First-principles data

Task: estimate the r²SCAN result for an O atom (bonded to 4 In; 3.43 Å from the defect) at an O vacancy (charge +2; the missing O was bonded to 2 In and 1 Ga; nearest metals In at 2.5 Å, In at 2.6 Å, Ga at 2.9 Å, Ga at 3.1 Å and In at 3.5 Å) in non-crystalline In-Ga oxide of metal composition In:Ga = 3:1 (remark: not checked against measurements; a learned potential made the glass; without the cell's charged background, about 0.2 eV higher per unit of positive charge; with the core hole its sign may differ).
Answer: initial-state O 1s binding energy relative to the average for oxygen in the defect-free film 0.30 eV and initial-state ΔBE(O 1s) vs. the same atom without the defect 0.06 eV

Task: estimate the r²SCAN result for an O atom (bonded to 3 Ga; 3.91 Å from the defect) at an O vacancy holding two H (charge 0; as two H on metals; the missing O was bonded to 3 Ga; nearest metals Ga at 1.6 Å, Ga at 2.2 Å, Ga at 3.1 Å, Zn at 3.2 Å and Ga at 3.3 Å) in non-crystalline Ga-Zn oxide of metal composition Ga:Zn = 2:1 (remark: not checked against measurements; a learned potential made the glass; with the core hole its sign may differ).
Answer: initial-state O 1s binding energy relative to the average for oxygen in the defect-free film 0.87 eV and initial-state ΔBE(O 1s) vs. the same atom without the defect 0.45 eV

Q: What does r²SCAN give for an O atom (bonded to 1 In and 2 Ga; 3.76 Å from the defect) at interstitial H (charge -1; as H on metal; nearest metals Ga at 1.7 Å, Ga at 1.8 Å, Ga at 2.3 Å, Ga at 2.8 Å and In at 3.3 Å) in non-crystalline In-Ga oxide of metal composition In:Ga = 1:5 (remark: not checked against measurements; a learned potential made the glass; usually not the lowest form at this charge; without the cell's charged background, about 0.2 eV higher per unit of positive charge; with the core hole its sign may differ)?
A: The initial-state O 1s binding energy relative to the average for oxygen in the defect-free film is -0.60 eV and the initial-state ΔBE(O 1s) vs. the same atom without the defect is -0.11 eV.

Q: What does r²SCAN give for an O atom (bonded to 3 Ga; 3.02 Å from the defect) at interstitial H (charge -1; as H on metal; nearest metals Ga at 1.6 Å, Zn at 1.8 Å, Ga at 3.0 Å, Ga at 3.3 Å and Zn at 3.4 Å) in amorphous indium gallium zinc oxide with an atomic ratio of In:Ga:Zn = 1:3:2 (remark: not checked against measurements; a learned potential made the glass; usually not the lowest form at this charge; without the cell's charged background, about 0.2 eV higher per unit of positive charge; with the core hole its sign may differ)?
A: The initial-state O 1s binding energy relative to the average for oxygen in the defect-free film is 0.28 eV and the initial-state ΔBE(O 1s) vs. the same atom without the defect is -0.09 eV.

Task: estimate the r²SCAN result for an O atom (bonded to 1 In and 3 Zn; to 4 Zn without the defect; 2.44 Å from the defect) at interstitial H (charge -1; as H on metal; nearest metals Zn at 1.6 Å, Zn at 1.8 Å, Zn at 1.8 Å, Zn at 2.5 Å and Zn at 3.3 Å) in non-crystalline In-Zn oxide of metal composition In:Zn = 1:3 (remark: not checked against measurements; a learned potential made the glass; usually not the lowest form at this charge; without the cell's charged background, about 0.2 eV higher per unit of positive charge; with the core hole its sign may differ).
Answer: initial-state O 1s binding energy relative to the average for oxygen in the defect-free film 0.10 eV and initial-state ΔBE(O 1s) vs. the same atom without the defect -0.56 eV

Q: What does r²SCAN give for an O atom (bonded to 2 Ga and 1 Zn; 3.29 Å from the defect) at interstitial H (charge -1; as a hydroxyl; nearest metals Zn at 2.6 Å, Ga at 2.6 Å, In at 2.8 Å, Ga at 2.9 Å and Zn at 3.3 Å) in amorphous In-Ga-Zn oxide (In:Ga:Zn = 3:2:1) (remark: not checked against measurements; a learned potential made the glass; metals trap two of the electrons, and in HSE06 such forms are almost never as stable as charge +1; includes a lasting rearrangement of the glass; without the cell's charged background, about 0.2 eV higher per unit of positive charge; with the core hole its sign may differ)?
A: The initial-state O 1s binding energy relative to the average for oxygen in the defect-free film is -0.30 eV and the initial-state ΔBE(O 1s) vs. the same atom without the defect is 0.01 eV.

Task: estimate the r²SCAN result for an O atom (bonded to 1 In, 1 Ga and 1 Zn; 3.87 Å from the defect) at an O vacancy holding one H (charge +1; as H on metal; the missing O was bonded to 2 In and 2 Zn; nearest metals Zn at 1.8 Å, Zn at 1.9 Å, In at 2.0 Å, In at 2.6 Å and In at 3.7 Å) in amorphous In-Ga-Zn oxide (In:Ga:Zn = 4:2:3) (remark: not checked against measurements; a learned potential made the glass; without the cell's charged background, about 0.2 eV higher per unit of positive charge; with the core hole its sign may differ).
Answer: initial-state O 1s binding energy relative to the average for oxygen in the defect-free film -0.46 eV and initial-state ΔBE(O 1s) vs. the same atom without the defect 0.02 eV

Q: What does r²SCAN give for an O atom (bonded to 2 Ga and 2 Zn; 3.32 Å from the defect) at interstitial H (charge +1; as a hydroxyl; nearest metals Ga at 2.2 Å, Zn at 2.4 Å, Zn at 2.5 Å, Zn at 2.6 Å and Ga at 2.7 Å) in non-crystalline Ga-Zn oxide of metal composition Ga:Zn = 1:1 (remark: not checked against measurements; a learned potential made the glass; without the cell's charged background, about 0.2 eV higher per unit of positive charge; with the core hole its sign may differ)?
A: The initial-state O 1s binding energy relative to the average for oxygen in the defect-free film is 0.74 eV and the initial-state ΔBE(O 1s) vs. the same atom without the defect is -0.07 eV.

Q: What does r²SCAN give for an O atom (bonded to 4 Zn; to 5 Zn without the defect; 3.43 Å from the defect) at an O vacancy holding one H (charge +1; as H on metal; the missing O was bonded to 4 Zn; nearest metals Zn at 1.9 Å, Zn at 2.0 Å, Zn at 2.0 Å, Zn at 2.8 Å and Zn at 3.1 Å) in non-crystalline In-Zn oxide of metal composition In:Zn = 1:5 (remark: not checked against measurements; a learned potential made the glass; without the cell's charged background, about 0.2 eV higher per unit of positive charge; with the core hole its sign may differ)?
A: The initial-state O 1s binding energy relative to the average for oxygen in the defect-free film is 0.02 eV and the initial-state ΔBE(O 1s) vs. the same atom without the defect is -0.07 eV.

Q: What does r²SCAN give for an O atom (bonded to 1 In and 2 Ga; 2.62 Å from the defect) at interstitial H (charge -1; as H on metal; nearest metals Ga at 1.7 Å, Ga at 1.8 Å, In at 2.7 Å, Zn at 3.0 Å and Ga at 3.3 Å) in amorphous indium gallium zinc oxide with an atomic ratio of In:Ga:Zn = 2:1:2 (remark: not checked against measurements; a learned potential made the glass; usually not the lowest form at this charge; without the cell's charged background, about 0.2 eV higher per unit of positive charge; with the core hole its sign may differ)?
A: The initial-state O 1s binding energy relative to the average for oxygen in the defect-free film is -0.62 eV and the initial-state ΔBE(O 1s) vs. the same atom without the defect is -0.13 eV.

Task: estimate the r²SCAN result for an O atom (bonded to 1 In and 2 Ga; 2.50 Å from the defect) at an O vacancy holding two H (charge 0; as two H on metals; the missing O was bonded to 1 In, 1 Ga and 1 Zn; nearest metals Zn at 2.1 Å, In at 2.1 Å, Zn at 2.7 Å, Ga at 3.0 Å and Ga at 3.1 Å) in non-crystalline InGaZnO4 formed by cooling at 3 kelvin per picosecond (remark: not checked against measurements; a learned potential made the glass; with the core hole its sign may differ).
Answer: initial-state O 1s binding energy relative to the average for oxygen in the defect-free film 0.13 eV and initial-state ΔBE(O 1s) vs. the same atom without the defect -0.13 eV

Q: What does r²SCAN give for an O atom (bonded to 3 In and 1 Zn; to 3 In without the defect; 3.76 Å from the defect) at an O vacancy (charge +2; the missing O was bonded to 2 In and 1 Ga; nearest metals In at 2.3 Å, Ga at 2.4 Å, In at 2.4 Å, In at 2.7 Å and Ga at 3.5 Å) in amorphous In-Ga-Zn oxide (In:Ga:Zn = 2:1:1) (remark: not checked against measurements; a learned potential made the glass; includes a lasting rearrangement of the glass; without the cell's charged background, about 0.2 eV higher per unit of positive charge; with the core hole its sign may differ)?
A: The initial-state O 1s binding energy relative to the average for oxygen in the defect-free film is 0.01 eV and the initial-state ΔBE(O 1s) vs. the same atom without the defect is 0.11 eV.

Task: estimate the r²SCAN result for an O atom (bonded to 1 Ga and 3 Zn; to 1 Ga and 2 Zn without the defect; 2.78 Å from the defect) at an O vacancy holding two H (charge 0; as two H on metals; the missing O was bonded to 2 Ga and 1 Zn; nearest metals Ga at 1.8 Å, Zn at 2.0 Å, Zn at 2.5 Å, Zn at 2.6 Å and Zn at 3.5 Å) in non-crystalline Ga-Zn oxide of metal composition Ga:Zn = 1:2 (remark: not checked against measurements; a learned potential made the glass; includes a lasting rearrangement of the glass; with the core hole its sign may differ).
Answer: initial-state O 1s binding energy relative to the average for oxygen in the defect-free film -0.27 eV and initial-state ΔBE(O 1s) vs. the same atom without the defect 0.23 eV

Task: estimate the r²SCAN result for an O atom (bonded to 3 Ga; 2.89 Å from the defect) at an O vacancy (charge 0; the missing O was bonded to 3 Ga; nearest metals Ga at 1.5 Å, Ga at 1.6 Å, Ga at 2.5 Å, Ga at 3.3 Å and Ga at 3.3 Å) in Ga2O3 (amorphous) (remark: not checked against measurements; a learned potential made the glass; with the core hole its sign may differ).
Answer: initial-state O 1s binding energy relative to the average for oxygen in the defect-free film 0.07 eV and initial-state ΔBE(O 1s) vs. the same atom without the defect 0.06 eV

Task: estimate the r²SCAN result for an O atom (bonded to 3 Ga; 2.67 Å from the defect) at an O vacancy (charge +2; the missing O was bonded to 1 Ga and 2 Zn; nearest metals Ga at 2.3 Å, Zn at 2.9 Å, Ga at 2.9 Å, Zn at 2.9 Å and Ga at 3.3 Å) in non-crystalline Ga-Zn oxide of metal composition Ga:Zn = 5:1 (remark: not checked against measurements; a learned potential made the glass; without the cell's charged background, about 0.2 eV higher per unit of positive charge; with the core hole its sign may differ).
Answer: initial-state O 1s binding energy relative to the average for oxygen in the defect-free film 0.51 eV and initial-state ΔBE(O 1s) vs. the same atom without the defect 0.26 eV

Q: What does r²SCAN give for an O atom (bonded to 3 In and 1 Zn; 2.83 Å from the defect) at interstitial H (charge +1; as a hydroxyl; nearest metals Zn at 2.3 Å, Zn at 2.6 Å, In at 2.6 Å, In at 2.6 Å and Ga at 2.8 Å) in amorphous indium gallium zinc oxide with an atomic ratio of In:Ga:Zn = 5:1:3 (remark: not checked against measurements; a learned potential made the glass; without the cell's charged background, about 0.2 eV higher per unit of positive charge; with the core hole its sign may differ)?
A: The initial-state O 1s binding energy relative to the average for oxygen in the defect-free film is 0.08 eV and the initial-state ΔBE(O 1s) vs. the same atom without the defect is -0.02 eV.